Crystal & Symmetry & Method & −ΔE$_{rxn}$ for O$_2$ uptake [eV per molecule] & First-step O$_2$ uptake by mass [%] \\
\hline
AgBiP$_2$Se$_6$ & P-31c, #163 & r2SCAN+rVV10 & 5.80 & 11.3 \\
KHgAs & P63/mmc & r2SCAN+rVV10 & 5.78 & 3.8 \\